* orthorhombic La2LiMgRu2Si4 (C222), +1.5% (001) biaxial strain: vdW-DF2 calculated energy gap 0.0 eV
* Mn2Zr2CSn2 (I4/mmm), on the lattice of Mn2Zr2CGe2: HSEsol calculated energy gap 0.0 eV
* orthorhombic Nb5Pb (Cmmm): PET-MAD-S 1.6 (machine-learned potential) bulk elastic modulus 139 GPa
* cubic FeLiNbSn (F-43m): LDA (VWN) hole effective mass (harmonic mean over directions) 0.895 m0
* monoclinic Cu3GeO8Sn4 (Pm), at p = 3 GPa: HSE06 total magnetic moment per atom 0.1 Bohr magnetons per atom
* monoclinic HfSe6TaZr (Cm): vdW-DF-C09 calculated energy gap 0.0 eV
* tetragonal Co2IrPd2 (P4/n): MACE-MPA-0 (machine-learned potential) ΔE_f 0.1 eV/atom
* K2BaSiSe4 (I-42m): PBEsol calculated minimum direct band gap 2.438 eV
* RbClF (I4/mmm): PBEsol ΔE_f -1.9 eV/atom
* tetragonal FeIr2PdTi2Tl2 (P-4m2): PET-OMat-S (machine-learned potential) elastic tensor component C44 78.73 GPa, isotropic Poisson ratio (VRH) 0.328, v_L (polycrystal) 4.312 km/s, aggregate shear-wave velocity V_S 2.184 km/s, Debye temperature from elastic wave velocities 288.3 K
* cubic NiO (nickelous oxide) (Fm-3m), magnetic moments reversed on every other (001) plane: PBEsol ρ_calc 7.236 g cm⁻³, mean nearest-neighbour (NN) spacing 2.041 angstrom [experiment: NiO (bunsenite, Fm-3m): density 6.67 g/cm³]
* trigonal SSe2Zn3 (P3m1): PBEsol m_e* 0.12 m0